Simulation summary

At the r2SCAN+rVV10 level, monoclinic Tl$_2$ReCl$_2$F$_4$ in C2/m, monoclinic shows an antiferromagnetic ordering temperature of 5.5 K, a mean-field ordering temperature of 9.1 K, a Curie-Weiss temperature θ$_{CW}$ of -14 K, a total magnon bandwidth W$_{mag}$ of 2.1 meV, a spin-wave velocity along the fastest direction of 1.5 km/s and a smallest spin wave velocity of 0.34 km/s. According to r2SCAN+rVV10, triclinic C$_8$H$_8$N$_2$S in P$\bar{1}$, triclinic has a modulus of elasticity in shear of 5.9 GPa, a Young's modulus of elasticity of 15.2 GPa, a Poisson ratio of 0.28, a mass density of 1.46 g/cm^3, a bulk modulus B of 10.9 GPa and a universal anisotropy index (5G_V/G$_R$ + K$_V$/K$_R$ − 6) of 5.5. According to r2SCAN+rVV10, AgTeAt in C2/m has a cell volume per atom of 33.0 Å³/atom. At the r²SCAN level, tetragonal SrGa$_2$Al$_2$ in I4/mmm, tetragonal shows a ΔE$_f$ of -0.43 eV/atom.